an As dangling-bond defect (two As–Ga back bonds, one As–In) after H addition, in the interfacial region of Al2O3 on In0.5Ga0.5As(110) (in In0.5Ga0.5As, 1.0 Å from interface 2 (lower (110) face of In0.5Ga0.5As, against Al2O3)) was studied in r2SCAN (remark: one site in one model; shallow levels aren't counted; a lower structure may be missing), where its thermodynamically stable charge state for all Fermi levels in the In0.5Ga0.5As gap equals 0.00 e.